PBEsol gives an (010)-oriented 180° domain boundary in polar orthorhombic ZrO2, space group Pca2_1 (with the tetragonal pattern reversed and the polar layers shifted by half a cell, strained across the polar axis by +3% along a and 0% along b) (remark: not checked against measurements) a wall energy of 277.8 mJ/m² and a change in polarization across the wall (with oxygen staying in its cation tetrahedron) of 95.3 μC/cm².
PBEsol gives an (010)-oriented 180° domain boundary in polar orthorhombic HfO2, space group Pca2_1 (unflipped tetragonal pattern, in-register polar layers, under 0% (a) and +3% (b) strain orthogonal to the polar axis) (remark: not checked against measurements) a wall energy of 293.6 mJ/m² and a change in polarization across the wall (with oxygen staying in its cation tetrahedron) of 100.6 μC/cm².
r2SCAN+rVV10 gives an (010)-oriented 180° domain boundary in polar orthorhombic Hf0.5Zr0.5O2, space group Pca2_1 (with the tetragonal pattern kept and the polar layers in register, cations ordered in planes that alternate along c, at -3% biaxial strain across the polar axis) (remark: not checked against measurements) a wall energy of 445 mJ/m², a barrier for the whole wall to move one step (with oxygen staying in its cation tetrahedron) of 44.5 mJ/m², a field that removes the barrier for the whole wall to move at 0 K (with oxygen staying in its cation tetrahedron) of 3.1 MV/cm, a change in polarization across the wall (with oxygen staying in its cation tetrahedron) of 127.5 μC/cm² and an expansion across the wall of 11 pm.